Computed values

formula & system & theory & n-type conductivity effective mass [m_e] \\
\hline
Th3P4-type Th$_3$As$_4$ & carriers: electrons & a thermal average over PBEsol's bands (fitted to HSE06's, with spin-orbit coupling) & 0.32 \\